Calculated properties

Task: estimate the r2SCAN result for low-density amorphous InGaZnO4 (mass density 5.24 g/cm³) containing an H_i defect (charge +1, hydroxyl O bonded to Zn at 2.03, 2.08 and 2.10 Å, next O at 2.88 Å from H) (remark: a learned potential made the glass; this method's wavenumbers just missed their lab check).
Answer: harmonic O–H bond-stretching wavenumber 3746 cm⁻¹, d(O–H) 0.966 angstrom and Bader net charge on hydrogen 0.60 e

Task: estimate the r2SCAN result for interstitial H in amorphous In-Ga oxide (In:Ga = 1:2) (charge -1, as a hydroxyl whose O is bonded to Ga at 1.96 Å, In at 2.17 Å, with the next O 2.08 Å from H) (remark: a learned potential made the glass; this method's wavenumbers just missed their lab check).
Answer: harmonic O–H bond-stretching wavenumber 3524 cm⁻¹, d(O–H) 0.978 angstrom and Bader net charge on hydrogen 0.61 e

Q: What does r2SCAN give for H interstitial in amorphous In-Ga-Zn-O (In:Ga:Zn = 2:1:3) (charge +1, hydroxyl O bonded to Zn at 1.98, 2.00 and 2.09 Å, next O at 1.47 Å from H) (remark: a learned potential made the glass; this method's wavenumbers just missed their lab check)?
A: The harmonic O–H bond-stretching wavenumber is 2604 cm⁻¹, the d(O–H) is 1.022 angstrom and the Bader net charge on hydrogen is 0.63 e.

Task: estimate the r2SCAN result for H_i defect in amorphous In-Ga oxide, cation ratio In:Ga = 1:5 (charge -1, as a hydroxyl whose O is bonded to Ga at 1.83 Å, with the next O 1.76 Å from H) (remark: a learned potential made the glass; this method's wavenumbers just missed their lab check).
Answer: harmonic O–H bond-stretching wavenumber 3324 cm⁻¹, d(O–H) 0.983 angstrom and Bader net charge on hydrogen 0.59 e

Task: estimate the r2SCAN result for H_i defect in amorphous In-Ga oxide, cation ratio In:Ga = 2:1 (charge state -1, hydroxyl group, O–In bonds 2.11 and 2.29 Å, O–Ga bond 2.18 Å, nearest H···O contact 2.09 Å) (remark: a learned potential made the glass; this method's wavenumbers just missed their lab check).
Answer: harmonic O–H bond-stretching wavenumber 3512 cm⁻¹, d(O–H) 0.978 angstrom and Bader net charge on hydrogen 0.61 e

Q: What does r2SCAN give for H_i defect in amorphous In-Ga oxide, cation ratio In:Ga = 3:1 (charge +1, hydroxyl O bonded to Ga at 2.05 Å and In at 2.20 and 2.47 Å, next O at 1.73 Å from H) (remark: a learned potential made the glass; this method's wavenumbers just missed their lab check)?
A: The harmonic O–H bond-stretching wavenumber is 3028 cm⁻¹, the d(O–H) is 1.000 angstrom and the Bader net charge on hydrogen is 0.61 e.

Task: estimate the r2SCAN result for interstitial H in amorphous In-Ga-Zn oxide (In:Ga:Zn = 10:1:1) (charge -1, as a hydroxyl whose O is bonded to In at 2.19 Å, In at 2.19 Å, In at 2.40 Å, with the next O 2.0 Å from H) (remark: a learned potential made the glass; this method's wavenumbers just missed their lab check).
Answer: harmonic O–H bond-stretching wavenumber 3609 cm⁻¹, d(O–H) 0.971 angstrom and Bader net charge on hydrogen 0.59 e

Q: What does r2SCAN give for H interstitial in amorphous Ga2O3 (charge +1, H bonded to an O whose Ga neighbours lie at 1.88 and 2.08 Å, next O at 1.73 Å from the H) (remark: a learned potential made the glass; this method's wavenumbers just missed their lab check)?
A: The harmonic O–H bond-stretching wavenumber is 3434 cm⁻¹, the d(O–H) is 0.977 angstrom and the Bader net charge on hydrogen is 0.60 e.